Calculated properties

compound; system; method; remark; soft-mode share of the ionic permittivity along b
perovskite phase of BaZrO3; (110) film at -2% biaxial strain, space group Imma, pseudocubic axes a ≤ b; r2SCAN+rVV10; "this method missed its lab check; r2SCAN+rVV10 missed a lab check of how strain shifts anatase's soft mode"; 0.17